First-principles data

When In6PBi2Sb3 (Cm, No. 8) is calculated with PET-OMat-S (machine-learned potential), the formation energy is -0.05 eV/atom.

When Ti2ZrPb3O9 (Cmmm, No. 65) (at 6 gigapascals) is calculated with LAK (remark: doubtful), the mean electron effective mass is 0.79 m_e.

When NiTi4InSe8 (F-43m, No. 216) is calculated with r2SCAN (remark: doubtful), the lowest optical phonon at the zone centre (negative if imaginary) is -70.42 cm⁻¹.

When Sb2AlNAs2 (P-3m1, No. 164) is calculated with PBEsol+D3(BJ), the theoretical band gap is 0.00 eV.

When Zr4AsSe5 (C2/m, No. 12) is calculated with MACE-MPA-0 (machine-learned potential), the lowest optical phonon at the zone centre (negative if imaginary) is 58.84 cm⁻¹.

When SnAg2SSe2 (Cmc21, No. 36) (strained +3.38% in shear between [010] and [100]) is calculated with B3PW91, the theoretical band gap is 1.25 eV.

When Cu7Nb (Fm-3m, No. 225) is calculated with PBEsol, the net magnetic moment is 0.20 μB/atom.

We ran r2SCAN on C14 YOs2 (P63/mmc) and found that its lattice constant a is 5.272 Å, its lattice constant c is 8.916 Å, its density is 14.53 g/cm³, its mean distance to the nearest neighbour is 2.769 Å, its shortest distance from Y to its first shell of neighbours is 3.100 Å and its longest distance from Y to its first shell of neighbours is 3.284 Å. As measured, it has a = 5.307, c = 8.786 Å (MgZn2 type (C14)).

When MgGeO3 (Pbca, No. 61) (-2.25% biaxial strain parallel to (001)) is calculated with rev-vdW-DF2, the hole mass (harmonic mean over directions) is 6.500 m_e.

When AuNa3Te2 (I4132, No. 214) (fixed Ag3AuTe2 cell) is calculated with r2SCAN, the theoretical band gap is 2.14 eV.

We ran r2SCAN on Sn2PdNi2 (P3m1, No. 156) (+0.5% biaxial strain parallel to (0001)) and found that its strain normal to the (0001) plane is -0.297 %.

We ran HSE06 on AgScGe2 (P4/nmm, No. 129) and found that its theoretical band gap is 0.00 eV.